First-principles data

At the hybrid DFT (HSE06) level, Ni on Al's site in wurtzite AlN (P63mc) (charge -2, spin 1/2, about Cs symmetry, nucleus: Al with 4 N at 1.82 to 1.93 Å, 3.05 Å from the atom with the most spin) shows a ²⁷Al quadrupolar coupling constant of -7.60 MHz, a quadrupole asymmetry parameter of 0.65 and a spin density integrated over the atom's Voronoi cell of 0.001 electrons. At the r2SCAN on HSE06 geometries level, an interstitial Ir atom in sapphire (Al2O3) (charge -2, spin 1/2, about C1 symmetry, nucleus: Al with 5 O at 1.80 to 2.20 Å, 2.29 Å from the atom with the most spin) (remark: a lower, rearranged state exists) shows a ²⁷Al quadrupolar coupling constant of -15.5 MHz and a spin density integrated over the atom's Voronoi cell of 0.017 electrons.